DFT results

bare RuAl(110), surface Al atom (bonded to 6 Ru and 3 Al, and to Ru of the adsorbate; 0.2 Å below the adsorbate-free surface's top heavy atom; one of 2 alike) beside intact adsorbed (benzene)(1,3-cyclohexadiene)ruthenium, coverage 1.00 per nm² by r²SCAN ΔSCF on r²SCAN+rVV10 geometries (remark: its lab check passed, but had no case like this; partly dissociated, with a bond stretched by over 18%; at best metastable, as a reacted form is lower) → core-level Al 2p3/2 binding-energy shift (relative to the substrate's own line) -0.12 eV, initial-state part of the Al 2p3/2 shift (relative to the substrate's own line) 0.06 eV, final-state (screening) part of the Al 2p3/2 shift (relative to the substrate's own line) -0.18 eV
clean a-Al2O3 slab, surface Al atom (bonded to 5 O; 2.4 Å below the adsorbate-free surface's top heavy atom) beside intact adsorbed MeOH, adsorption density 0.90 nm⁻² by HSE06 ΔSCF on r²SCAN+rVV10 geometries (remark: one small patch, and a learned potential made the glass; at best metastable, as a reacted form is lower) → core-level Al 2p3/2 binding-energy shift (relative to the substrate's own line) 0.29 eV